Crystal, Functional, ε∞, Optical index n, Birefringence magnitude, Electronic zero-frequency reflectivity R(0), Electronic dipole polarizability [Å³ per formula unit]
chalcopyrite-type LiN2P, HSE06, 3.91, 1.98, 0.040, 0.108, 4.37